Computed values

With PET-OMat-S (machine-learned potential), we obtain for a neutral missing scandium atom (14-fold site) in Sc6NiGa2 (P-62m) (relative to the pure elements, supercell of 27 atoms) a defect formation energy of 1.65 eV. With DFT (LDA), we obtain for the (001) surface of Ti3Ni (Cmcm) (6.1 Å film) a work function of 3.99 eV.